Calculated properties

formula, symmetry, system, functional, remark, surface energy σ [J/m^2], lab value
Al, R-3m, "(10-11) surface, 5.8 Å film", DFT-r2SCAN, -, 0.8, "Al (fcc, Fm-3m): mean surface energy = 1.169 J/m² (polycrystal, ultrasonic measurement)"
CaSb2, Cmcm, "(100) surface, 9.1 Å film", SevenNet-l3i5 (machine-learned potential), -, 0.4, -
orthorhombic TiSnS4(110) surface, Imma, 10.2 Å thick film, DFT-r2SCAN, doubtful: it includes the strain energy of another functional's geometry, 0.3, -
TiRuNiAl, P4mm, "(110) surface, 10.7 Å film", DFT (LDA), doubtful: it includes the strain energy of another functional's geometry, 2.2, -
monoclinic gallium(III) sulfide(010) surface, Cc, 12.8 Å thick film, DFT-PBEsol, -, 0.5, -
rhombohedral ZrTiCS(11-20) surface, R3m, 10.0 Å thick film, RPBE, doubtful: it includes the strain energy of another functional's geometry, 1.7, -
tetragonal TiMoFe2(110) surface, P4/mmm, 8.3 Å thick film, DFT-PBE, -, 2.4, -
CaF2-type cobalt disilicide(111) surface, -, 12.4 Å thick film, DFT-PBE, -, 1.5, -
α′-Ag3In(111) surface, Pm-3m, 7.3 Å thick film, PET-OMAD-S (machine-learned potential), -, 0.8, -
orthorhombic ordered CsGaBr1.5Cl1.5(110) surface, Fmm2, 7.5 Å thick film, DFT-r2SCAN, doubtful: it includes the strain energy of another functional's geometry, 0.0, -
rhombohedral AgCu(11-20) surface, R-3m, 9.6 Å thick film, DFT-r2SCAN, -, 1.1, -
rhombohedral PtTe(11-20) surface, R-3m, 4.0 Å thick film, PW91, doubtful: it includes the strain energy of another functional's geometry, 0.9, -